{"formula": "Si (001) (2×1 phase, H-capped elsewhere)", "case": "band of the rock of GeH3 bonded to Si (mixed with the rock of GeH3 bonded to Ge; motion of the slab's own bonds; 2 modes per cell) at the reacting site after the step Ge2H6(g) → GeH3* + GeH3* (at the two atoms of one dimer (bare Si and bare Ge)), slab model with a cell area of 2.4 nm²", "xc": "DFT (PBEsol)", "remark": "not checked against measurements; the product may have lower forms", "out-of-plane IR intensity per cell [km/mol]": 0.6}
{"formula": "lead zirconium titanium oxide (Pb2ZrTiO6)", "sg": "#160", "case": "substitutional niobium impurity at the lead site (Nb_Pb), 3a site, CN = 9 (O), d_avg = 2.77 Å", "xc": "r²SCAN with HSE06 band edges", "remark": "a lower state may be missing; such peaks were too low in GaN", "peak emission energy E_em for hole capture at charge +2 (if radiative) [eV]": 1.48}
{"formula": "amorphous HfO2 on amorphous InGaZn4O7", "case": "O atom (bonded to 1 Ga at 1.84 Å and 3 Zn at 2.01 to 2.13 Å; 3.0 Å from the defect's centre; 4.0 Å into the amorphous InGaZn4O7 from the interface) at an O vacancy with added 2 F (charge 0; 1.3 Å into the amorphous InGaZn4O7 from the interface) in a stack", "xc": "HSE06 ΔSCF", "remark": "atoms' shifts narrowly missed their lab check; one small model of the interface", "core-level shift (CLS) of O 1s from its mean binding energy inside the pristine (defect-free) amorphous InGaZn4O7 [eV]": -0.12}
{"formula": "the first intermediate in the aqueous cleavage of the Si-Si bond of Si(SiH3)(OH)2-SiH3 (a cluster model of silicon) by HF2⁻", "case": "2 further explicit waters, etchant at 1 mol/L, associative path; at this point: adduct", "xc": "ωB97M-V/SMD//B3LYP-D4", "Wiberg bond order between the central Si and the leaving Si": 0.91, "intrinsic atomic orbital (IAO) charge on the Si center [e]": 1.14, "IAO charge on the leaving Si [e]": 0.30, "WBI(Si–F, new bond)": 0.40}
{"formula": "the reaction Mo((CH3)3CN)2(N(CH3)2)2* → Mo((CH3)3CN)2(CH3NCH2)(N(CH3)2)* + H* on Mo(321) precovered with 5.4 CH3 per nm²", "case": "1.67 nm² cell", "xc": "harmonic transition-state theory on rev-vdW-DF2", "remark": "this method missed its lab check on clean surfaces' barriers; the layer rearranges into a higher form than its reference, and a lower one may exist; an adsorbed state may be short-lived; the barrier may be far too high, as the path may not begin at the reactant's lowest pose; the search may have missed a lower arrangement of the layer; may be too fast, as any rise to the separated fragments isn't counted", "log10 k_f(200 °C) in s⁻¹": 2.1, "log10 k_f(300 °C) in s⁻¹": 3.9, "log10 k_f(400 °C) in s⁻¹": 5.3}
{"formula": "rutile MgF2", "sg": "P42/mnm", "case": "Se on F's site", "xc": "r²SCAN with HSE06 band edges", "remark": "such peaks were too low in GaN; this method missed its lab check on levels", "peak emission energy E_em for hole capture at charge -1 (if radiative) [eV]": 3.84}
{"formula": "3C-SiC", "sg": "F-43m", "case": "Ni on Si's site, 3C polytype, charge +1, spin 1/2, about C3v symmetry, nucleus: Si with 4 C at 1.87 to 1.91 Å, 3.08 Å from the atom with the most spin, mean of 6 alike", "xc": "r²SCAN on HSE06 geometries", "N↑ − N↓ in the atom's Voronoi cell [electrons]": 0.001}
{"formula": "amorphous Ga2O3", "case": "O atom (bonded to 3 Ga; 3.32 Å from the defect) at an O vacancy (charge +2; the missing O was bonded to 3 Ga; nearest metals Ga at 1.7 Å, Ga at 2.0 Å, Ga at 2.8 Å, Ga at 3.3 Å and Ga at 3.3 Å)", "xc": "LAK on r²SCAN geometries", "remark": "such values missed their lab check; a learned potential made the glass; includes a lasting rearrangement of the glass", "C_Q (e²qQ/h) of ¹⁷O [MHz]": 4.97}
{"formula": "Al at the Rh(111)/TiN(001) coincidence interface", "case": "one impurity atom per 1.00 nm², near-coincidence match of 16:11 surface cells, in-plane rotation 4.3°, misfit accommodated by straining TiN 2.4% and -0.8%", "xc": "DFT (PBEsol)", "remark": "not checked against measurements; an idealized interface, with no sites tried inside the TiN", "solute binding energy at the most stable site relative to a substitutional site in bulk Rh, negative if bound [eV]": -0.16}
{"formula": "interstitial H near the interface of Hf0.5Zr0.5O2/SiO2 on Si(001)", "case": "0.7 Å into the amorphous SiO2 from interface 2, the first interface of SiO2 with Hf0.5Zr0.5O2, bonded to 1 O at charge +1, bonded to 1 Hf + 1 Zr at charge -1", "xc": "HISS", "remark": "one site in one model; the H stays a proton, with its electrons on the stack's own atoms; its depth differs with its charge; the same calculation in HSE06 missed its lab check", "effective correlation energy U (negative for negative-U behavior), charge state 0 [eV]": -2.24}
{"formula": "SiO2/4H-SiC (polar faces)", "case": "C atom (bonded to 1 N at 1.53 Å and 3 Si at 1.95 to 1.98 Å; bonded to the added N; 1.4 Å into the 4H-SiC from the interface at the Si face (0001) of 4H-SiC) at a Si dangling bond (backed by three C) with N in place of the Si (charge +1; spin moment 1 μB; 1.2 Å into the 4H-SiC from the interface at the Si face (0001) of 4H-SiC) in a stack", "xc": "HSE06 ΔSCF", "remark": "atoms' shifts narrowly missed their lab check; one small model of the interface; the mean of any spin-split line", "C 1s CLS vs. the mean BE inside defect-free 4H-SiC [eV]": 2.21}
{"formula": "indium arsenide (InAs)", "sg": "#216", "case": "uniaxial tension along [111] superimposed on a constant hydrostatic pressure of 8 GPa, other stress components relaxed, stress and strain relative to the hydrostatic state", "xc": "DFT (PBEsol)", "remark": "not checked against measurements", "ideal tensile strength (first maximum of the true stress) [GPa]": 16.8, "engineering tensile strain at peak stress [%]": 21.6}
{"formula": "TaN–monoclinic HfO2–TaN junction with all three layers (001)-oriented", "case": "N atom (bonded to 1 Ta at 1.97 Å and 2 Hf at 2.02 to 2.08 Å; 0.2 Å from the defect's centre; 1.9 Å into the monoclinic HfO2(001) from the electrode's outer plane) at an O vacancy (2.0 Å into the monoclinic HfO2(001) from the electrode's outer plane) in a stack", "xc": "DFT (r2SCAN)", "remark": "one small model of the interface; the stack has a lower, rebuilt form; atoms move off their sites", "Bader charge on N in the ground state [e]": -1.71, "number of screening electrons drawn onto the core-hole atom in states within roughly 1 eV of the Fermi energy": -0.01}
{"formula": "In-Zn-O in the amorphous phase (In:Zn at. ratio 1:1)", "case": "In atom (bonded to 5 O and 1 H; to 6 O without the defect; 1.96 Å from the defect) at an O vacancy holding one H (charge +1; as H on metal; the missing O was bonded to 3 In; nearest metals In at 1.9 Å, In at 2.3 Å, In at 2.6 Å, Zn at 3.3 Å and Zn at 3.3 Å)", "xc": "LAK on r²SCAN geometries", "remark": "such values missed their lab check, which had only other elements; a learned potential made the glass; includes a lasting rearrangement of the glass", "¹¹⁵In NMR quadrupolar coupling parameter C_Q [MHz]": 86}
{"formula": "ZnTe (F-43m) with Br on 3.12% of the Te sites (5.6×10²⁰ cm⁻³)", "case": "periodic array of neutral dopants, at the undoped r2SCAN+rVV10 lattice, no spin-orbit coupling", "xc": "DFT (r2SCAN)", "remark": "the same calculation in HSE06 missed its lab check; the sampled k-points may miss some valleys", "blue shift of the absorption edge of the undoped host at the same electron concentration in jellium [eV]": 0.623, "optical effective mass of the undoped host with the same number of electrons added in a jellium background [m₀]": 0.251, "bare plasma energy of the jellium-doped host at the same electron density [eV]": 1.75}
{"formula": "Ga-Zn-O in the amorphous phase (Ga:Zn at. ratio 5:1)", "case": "O atom (bonded to 3 Ga at 1.81 to 1.92 Å), no defects, quench #7", "xc": "LAK on r²SCAN geometries", "remark": "such values missed their lab check; a learned potential made the glass", "C_Q (e²qQ/h) of ¹⁷O [MHz]": 4.42}
{"formula": "α-Al2O3", "case": "nitrogen-vacancy pair (N_O–V_O), spin-polarized, total moment 1 μB at charge state +2 and 0 μB at charge state +1, not the lowest-energy structure but a metastable one at charge state +1", "xc": "DD-r²SCAN", "remark": "such values missed their lab check", "Franck–Condon relaxation energy in charge state +2 after a vertical transition from charge state +1 [eV]": 1.65, "Huang–Rhys factor for lattice relaxation after the charge-state change +1 → +2, evaluated in charge state +2": 25, "effective phonon energy ħΩ in charge state +2, along the +2/+1 configuration coordinate [meV]": 59, "Franck–Condon relaxation energy in charge state +1 after a vertical transition from charge state +2 [eV]": 1.68, "Huang–Rhys factor for lattice relaxation after the charge-state change +2 → +1, evaluated in charge state +1": 24, "effective phonon energy ħΩ in charge state +1, along the +2/+1 configuration coordinate [meV]": 64}
{"formula": "MFM capacitor of o-phase (Pca21) Hf0.5Zr0.5O2 (001) with its HfN(001) top and bottom electrodes shorted", "case": "8 cation planes thick, ordered alloy, rock-salt HfN strained to fit the film, abrupt single-domain model, polarization counted from cubic fluorite, at the interface that the polarization points toward", "xc": "r²SCAN+rVV10", "remark": "not checked against measurements; the film became distorted at an interface", "N_contacts/A for O(film)–Hf(electrode) [per nm²]": 7.6, "shortest O(film)–Hf(electrode) distance [angstrom]": 2.08, "mean contact distance d(O_film–Hf_electrode) [angstrom]": 2.10, "N_contacts/A for Zr(film)–N(electrode) [per nm²]": 3.8, "shortest Zr(film)–N(electrode) distance [angstrom]": 2.39, "mean contact distance d(Zr_film–N_electrode) [angstrom]": 2.53}
{"formula": "gas-phase dissociative ionization e⁻ + LaEt3 → LaEt2 + C2H5⁺ + 2 e⁻", "xc": "B2GP-PLYP-D3(BJ)//ωB97X-D3(BJ)", "remark": "not checked against measurements", "thermochemical threshold at 0 K [eV]": 10.77}
{"formula": "cleavage of cyclo[CH(SiI2)CHCHCHCH]* to cyclo[CH(SiI)CHCHCHCH]* + I* on C49-TiSi2(021), Si termination, with axis lengths a < c < b", "xc": "r²SCAN+rVV10//rev-vdW-DF2", "remark": "not checked against measurements", "reaction energy for separately adsorbed reactants and products [eV]": -1.20}
{"formula": "α-quartz SiO2", "case": "sulfur-tin pair (S_O–Sn_Si), charge +3, spin 1/2, about C1 symmetry, nucleus: O with 2 Si at 1.59 to 1.63 Å, 3.91 Å from the atom with the most spin", "xc": "r²SCAN on HSE06 geometries", "¹⁷O quadrupole coupling constant [MHz]": -5.19, "N↑ − N↓ in the atom's Voronoi cell [electrons]": 0.004}
{"formula": "amorphous multicomponent oxide with In, Ga and Zn cations in a mole ratio of 3:2:1", "case": "In atom (bonded to 5 O and 1 H; to 5 O without the defect; 2.02 Å from the defect) at an O vacancy with one H 2.4 Å away (charge -1; as H on metal; the missing O was bonded to 1 In, 1 Ga and 2 Zn; the metals nearest to the vacant site are In at 1.7 Å, In at 1.9 Å, Ga at 2.5 Å, In at 2.5 Å and In at 3.4 Å)", "xc": "DFT (r2SCAN)", "remark": "not checked against measurements; a learned potential made the glass; it may ionize in a larger cell; metals trap two of the electrons, and in HSE06 such forms are almost never as stable as charge +1; without the cell's charged background, about 0.2 eV higher per unit of positive charge; with the core hole its sign may differ", "initial-state In 1s core-level shift (CLS) from the mean In binding energy in the defect-free film [eV]": 0.17, "In 1s binding energy shift in the initial-state approximation, relative to the same atom without the defect [eV]": -0.10}
{"formula": "monoclinic HfO2", "case": "lutetium-zirconium pair (Lu_Hf–Zr_Hf), charge 0, spin 1/2, about C1 symmetry, nucleus: O with 2 Hf at 2.00 to 2.09 Å and 1 Lu at 2.14 Å, 2.86 Å from the atom with the most spin", "xc": "r²SCAN on HSE06 geometries", "¹⁷O quadrupole coupling constant [MHz]": 1.20, "N↑ − N↓ in the atom's Voronoi cell [electrons]": 0.041}
{"formula": "SiH(NMe2)3 adsorbed on GaN(0001), with NH2 on three in four of the top Ga atoms and NH3 on the rest", "case": "molecularly adsorbed at 0.95 per nm²", "xc": "r²SCAN+rVV10", "remark": "not checked against measurements; the slab has an unscreened polarization field", "E_slab+ads − E_slab − E_ads,free [eV]": -0.63}